r2SCAN with spin–orbit coupling run on GaAl(BO₃)₂ (No. 148), electron carriers finished: Seebeck coefficient at 900 K and a carrier concentration of 1e+18 cm⁻³ = -661 uV/K, Seebeck coefficient at 900 K and a carrier concentration of 1e+19 cm⁻³ = -463 uV/K, Seebeck coefficient at 900 K and a carrier concentration of 1e+20 cm⁻³ = -268 uV/K, Seebeck coefficient at 900 K and a carrier concentration of 1e+21 cm⁻³ = -96 uV/K